Calculations on an F atom (bonded to Mo; F-Mo 1.84 Å; one of 2 alike) of intact adsorbed MoF6 on (001)-oriented monoclinic HfO2 after surface hydroxylation (7.6 × 10¹⁴ OH/cm² in bridging sites) (θ = 0.95 nm⁻²) with r2SCAN on r2SCAN+rVV10 geometries (remark: at best metastable, as a reacted form is lower) yield an initial-state Bader charge of F (no core hole) of -0.54 e and an initial-state ΔBE(F 1s) range across like atoms (max − min) of 0.14 eV.

Calculations on iron at the gallium position in CuAu-type In0.5Ga0.5As (ordered alloy, ground-state structure in each charge state) with HSE06 (remark: not checked against measurements) yield a change in defect formation energy at -1.5% volumetric strain under hydrostatic deformation, charge state 0 of -6 meV, a change in defect formation energy at +1.5% volumetric strain under hydrostatic deformation, charge state 0 of 5 meV, a formation enthalpy change of the defect in charge state 0 with -2% equibiaxial strain in the (001) plane of 6 meV, a formation enthalpy change of the defect in charge state 0 with +2% equibiaxial strain in the (001) plane of -18 meV, a formation-energy shift for charge state 0 at -1% strain under uniaxial stress along [100] of the tetragonal cell of 2 meV and a formation-energy shift for charge state 0 at +1% strain under uniaxial stress along [100] of the tetragonal cell of -4 meV.

Calculations on an O atom (bonded to 1 In and 2 Ga; 3.10 Å from the defect) at an O vacancy (charge +2; the missing O was bonded to 1 In and 2 Ga; nearest metals Ga at 1.7 Å, Ga at 2.3 Å, In at 2.5 Å, Ga at 3.0 Å and Ga at 3.2 Å) in amorphous In-Ga oxide (In:Ga = 1:5) with LAK on r2SCAN geometries (remark: such values missed their lab check; a learned potential made the glass; the sign means little, as η is near 1) yield a NQCC C_Q for ¹⁷O of 3.92 MHz.

Calculations on a complex of calcium at the gallium position and a gallium vacancy in beta-Ga2O3 (C2/m, monoclinic) (4-fold O-coordinated Ga site (mean distance 1.84 Å) and 6-fold O-coordinated Ga site (mean distance 2.00 Å), total magnetic moment 2 μB for q = 0 and 1 μB for q = -1) with HISS (remark: the same atoms are lower as another defect; the host also self-traps holes; from an extrapolated curve; such barriers missed their lab check, and real ones can be far lower) yield a classical hole capture barrier at charge -1 from the configuration coordinate diagram of 0.21 eV.